K16Pb12SiO4 (P-43n), element: K | a learned potential, harmonic, on a structure that the potential relaxed and DFT didn't | minimum optical mode frequency at Γ from a machine-learning force field (MLFF, imaginary modes negative): -31 cm^-1 | ML-potential frequency of the top Gamma-point phonon excluding the LO shift: 811 cm^-1 | phonon ω_min over cell-doubling q (ML potential, < 0 if imaginary): -32 cm^-1 | most negative phonon frequency (MLIP, 0 if no imaginary modes): -32 cm^-1 | phonon ω_max (MLIP): 816 cm^-1
ordered CuSe₀.₅S₀.₅ (P3m1) | PET-MAD, harmonic (on a structure that the potential relaxed and DFT didn't) | minimum optical mode frequency at Γ from a machine-learning force field (MLFF, imaginary modes negative): 72 cm^-1 | ML-potential frequency of the top Gamma-point phonon excluding the LO shift: 313 cm^-1 | phonon ω_min over cell-doubling q (ML potential, < 0 if imaginary): 42 cm^-1 | most negative phonon frequency (MLIP, 0 if no imaginary modes): 0 cm^-1 | phonon ω_max (MLIP): 328 cm^-1 | average phonon frequency from a machine-learning interatomic potential: 181 cm^-1
ordered Na₂.₅Li₀.₅AlF₆ (R3) | a learned potential, harmonic, on a structure that the potential relaxed and DFT didn't | minimum optical mode frequency at Γ from a machine-learning force field (MLFF, imaginary modes negative): 71 cm^-1 | ML-potential frequency of the top Gamma-point phonon excluding the LO shift: 694 cm^-1 | phonon ω_min over cell-doubling q (ML potential, < 0 if imaginary): 45 cm^-1 | most negative phonon frequency (MLIP, 0 if no imaginary modes): 0 cm^-1 | phonon ω_max (MLIP): 696 cm^-1 | average phonon frequency from a machine-learning interatomic potential: 298 cm^-1
BaCd2Pb2 (I4/mmm), element: Ba | PET-MAD, harmonic (on a structure that the potential relaxed and DFT didn't) | minimum optical mode frequency at Γ from a machine-learning force field (MLFF, imaginary modes negative): -21 cm^-1 | ML-potential frequency of the top Gamma-point phonon excluding the LO shift: 117 cm^-1 | phonon ω_min over cell-doubling q (ML potential, < 0 if imaginary): -15 cm^-1 | most negative phonon frequency (MLIP, 0 if no imaginary modes): -21 cm^-1 | phonon ω_max (MLIP): 117 cm^-1